First-principles data

r2SCAN with HSE06 band edges predicts that a tungsten dopant on a vanadium site (W_V) in beta-AgVO3 in Cm (site 2a at 0.42 0 0.64) (remark: further charges may be stable) has an emission width at 300 K (hole capture at charge 0) of 0.49 eV.